Task: estimate the r²SCAN result for interstitial C at the coincidence interface of Si-terminated NiSi2(111) with N-terminated TiN(111) (one solute atom per 0.88 nm², matched at 7:12 surface cells, rotated by 10.9°, TiN strained by -2.8% and -2.8%) (remark: not checked against measurements; an idealized interface, with no sites tried inside the TiN).
Answer: segregation energy of the most favorable segregation site, with respect to an interstitial site in bulk NiSi2 (negative for binding) -2.31 eV